Calculated properties

Cs3CuMoSeS4 in P21/m; r2SCAN+rVV10; mass density: 3.70 g/cc; E_coh: 3.79 eV atom⁻¹
MnSn in P6/mmm; r2SCAN; average volume per atom: 20 Å³/atom
TaPt2 in Immm, (110) surface; r2SCAN; WF: 5.0 eV
RbAlSi in P4/nmm; r2SCAN+rVV10; mass density: 2.96 g/cc; formation energy ΔEcp relative to the most competing phases: -35 meV per atom; E_coh: 3.26 eV atom⁻¹; electronic DOS g(EF): 0.16 per eV per atom
In2IrO6 in P42/mnm; r2SCAN+rVV10; largest atom-resolved magnetic moment: 0.37 μ_B; μ_0M_s: 0.00 T; FM stabilisation energy against the most favourable competing order: -17 meV per magnetic atom
CdSe2 in Pbca; r2SCANh; average volume per atom: 25 Å³/atom
Ta2O5 in Fm-3m, (100) surface; r2SCAN; valence band maximum below the vacuum level: 7.3 eV
Zn2Ga2S5 in P1; HSEsol; formation energy per atom: -0.9 eV atom⁻¹
BaSc12S14 in P4/mmm; r2SCAN; average volume per atom: 19 Å³/atom
LiTlCd2Te4 in I-42m; r2SCAN+rVV10; shear modulus: 12 GPa; Young's modulus (Y): 31 GPa
HfMoCo2Si2 in P21/m; r2SCAN+rVV10; compression modulus: 227 GPa
AgBiS2 in R-3m; r2SCAN+rVV10; shear modulus: 21 GPa; Young's modulus (Y): 58 GPa
Ti5Sn2N4 in P-6m2; r2SCAN; total magnetic moment per atom: 0.0 μB/atom
Ta2NiRhB2(012) in Pmn21, nonmagnetic calculation; r2SCAN; surface energy γ: 3.0 J/m²
Ba2YAgO3Te in P4/nmm; r2SCAN; calculated Eg (direct): 2.21 eV
Sr2Ir2Zn in P-3m1; r2SCAN+rVV10; average volume per atom: 30 Å³/atom
YPb2Ge in Cmcm; LDA; formation energy per atom: -0.4 eV atom⁻¹
Hf4TaC5 in R-3m; PBEsol; mass density: 13.29 g/cc; formation energy ΔEcp relative to the most competing phases: 12 meV per atom; electronic DOS g(EF): 0.22 per eV per atom
Au2Si9O19 in Cmcm; HSE06; calculated band gap Eg: 4.3 eV
TaNbWOs(331) in F-43m; r2SCAN; surface energy γ: 3.4 J/m²
Bi2CdSe4 in Fd-3m; r2SCAN+rVV10; average volume per atom: 30 Å³/atom
Li3TeF in Pm-3m; r2SCAN+rVV10; average volume per atom: 15 Å³/atom
TiGe2O6 in P42/mnm; r2SCAN; mass density: 5.50 g/cc; formation energy ΔEcp relative to the most competing phases: 34 meV per atom; E_coh: 5.56 eV atom⁻¹
Ba4Pt4CdZn2In in P222; PBEsol; compression modulus: 48 GPa